Simulation summary

Calculations on YRhTe (F-43m) (species: Rh, start: crystal) with DFT (r2SCAN) yield an energy to give off solid Rh of 0.37 eV per Rh atom and a first-step mass loss due to Rh release of 10.7 %.